{"compound": "NiAs-type titanium arsenide", "method": "PBEsol+DMFT", "largest lasting moment of a d shell in the paramagnet [μB]": 0.198, "largest instantaneous moment of a d shell [μB]": 1.606, "mass enhancement of the quasiparticles": 1.237}
{"compound": "TaPd", "space_group": "#123", "method": "PBEsol+DMFT", "largest lasting moment of a d shell in the paramagnet [μB]": 0.000, "largest instantaneous moment of a d shell [μB]": 0.825, "mass enhancement of the quasiparticles": 1.012}